First-principles data

A15 Nb3Sn; PBEsol (remark: doubtful: the cells may differ in a second way, such as a distortion that only some of them made, so their differences needn't come from the stated change); near-Fermi-level density of states (DOS, window half-width ≈ 0.2 eV): 1.464 states/eV per atom
VAu7 intermetallic (space group I4/mmm, No. 139), on the lattice of VPd7; PBEsol; near-Fermi-level density of states (DOS, window half-width ≈ 0.2 eV): 0.568 states/eV per atom; spin polarisation near the Fermi level: 47.55 %; maximum site-projected spin moment: 1.854 μ_B
Nb5Zn intermetallic (space group P4/mmm, No. 123), on the lattice of Zr5Zn; WC (remark: doubtful: a control may not isolate what it is meant to, or may not be quite as described); near-Fermi-level density of states (DOS, window half-width ≈ 0.2 eV): 1.446 states/eV per atom
CuAlOSe (space group P4/nmm); OFR2; near-Fermi-level density of states (DOS, window half-width ≈ 0.2 eV): 0.238 states/eV per atom
CaYIr2Ga (space group Imm2); r2SCAN; near-Fermi-level density of states (DOS, window half-width ≈ 0.2 eV): 0.520 states/eV per atom; VRH shear modulus G: 44.83 GPa; Hill-averaged Young's modulus: 119.2 GPa; Voigt-Reuss-Hill Poisson ratio ν_VRH: 0.329; isotropic aggregate VP: 4.282 km/s; aggregate shear-wave velocity VS: 2.160 km/s
AgAu2Pb intermetallic (space group Cmc21, No. 36), -2.25% biaxial strain in the (100) plane; HSE06; near-Fermi-level density of states (DOS, window half-width ≈ 0.2 eV): 0.277 states/eV per atom; elastic strain energy: 2.006 meV/atom; avg. in-plane stress (+ = tension): -1.088 GPa
gold tin indium antimonide (AuSn4InSb4) (space group P2, No. 3); r2SCAN; near-Fermi-level density of states (DOS, window half-width ≈ 0.2 eV): 0.467 states/eV per atom
Nb4Ru5Ag intermetallic (space group C2/m, No. 12); r²SCAN+rVV10; near-Fermi-level density of states (DOS, window half-width ≈ 0.2 eV): 0.552 states/eV per atom
body-centered cubic Pb; r2SCAN; near-Fermi-level density of states (DOS, window half-width ≈ 0.2 eV): 0.569 states/eV per atom; average band velocity magnitude at EF: 13.64 10⁵ m/s
sodium uranium oxide (NaUO4) (space group R-3m, No. 166), +3.6% biaxial strain in the (0001) plane; r²SCAN+SOC; near-Fermi-level density of states (DOS, window half-width ≈ 0.2 eV): 0.272 states/eV per atom; elastic strain energy: 30.08 meV/atom; avg. in-plane stress (+ = tension): 9.405 GPa
MoCo3 (space group P4/mmm); r2SCAN; near-Fermi-level density of states (DOS, window half-width ≈ 0.2 eV): 0.809 states/eV per atom; spin polarisation near the Fermi level: -31.23 %; maximum site-projected spin moment: 1.911 μ_B
magnesium titanium nitride (MgTi3N) (space group Pm-3m, No. 221); WC; near-Fermi-level density of states (DOS, window half-width ≈ 0.2 eV): 0.628 states/eV per atom